r²SCAN + spin-orbit coupling run on orthorhombic Sr2SnSeS3 (Ama2, orthorhombic), n-type conduction finished: Seebeck coefficient at 900 K (doping 1e+18 per cm³) = -658 μV/K, Seebeck coefficient at 900 K (doping 1e+19 per cm³) = -460 μV/K, Seebeck coefficient at 900 K (doping 1e+20 per cm³) = -270 μV/K, Seebeck coefficient at 900 K (doping 1e+21 per cm³) = -110 μV/K
HSE06 + spin-orbit coupling run on hexagonal YAgSn (P6_3mc, hexagonal), valence-band holes finished: Seebeck coefficient at 900 K (doping 1e+18 per cm³) = -28 μV/K, Seebeck coefficient at 900 K (doping 1e+19 per cm³) = -28 μV/K, Seebeck coefficient at 900 K (doping 1e+20 per cm³) = -25 μV/K, Seebeck coefficient at 900 K (doping 1e+21 per cm³) = 27 μV/K
HSE06 + spin-orbit coupling run on trigonal Rb2Al2Sb2O7 (P-3m1, trigonal), n-type conduction finished: Seebeck coefficient at 900 K (doping 1e+18 per cm³) = -666 μV/K, Seebeck coefficient at 900 K (doping 1e+19 per cm³) = -468 μV/K, Seebeck coefficient at 900 K (doping 1e+20 per cm³) = -273 μV/K, Seebeck coefficient at 900 K (doping 1e+21 per cm³) = -101 μV/K
r²SCAN + spin-orbit coupling run on fluoborite (Mg3(BO3)F3), n-type conduction finished: Seebeck coefficient at 900 K (doping 1e+18 per cm³) = -551 μV/K, Seebeck coefficient at 900 K (doping 1e+19 per cm³) = -354 μV/K, Seebeck coefficient at 900 K (doping 1e+20 per cm³) = -170 μV/K